When a neutral Ge atom on Ga's site in unpassivated clean GaSb(110) surface (1.58 nm² cell) is calculated with r2SCAN+rVV10 (remark: this method missed its lab check), the segregation energy from the 6th layer to the outermost layer, negative when segregation is favoured is -0.65 eV, the segregation energy from the sixth atomic layer to the second atomic layer, negative if favourable is -0.19 eV, the subsurface segregation energy from layer 6 to layer 3, negative if favored is -0.17 eV and the segregation energy from the sixth to the fourth atomic layer, negative if favourable is -0.01 eV.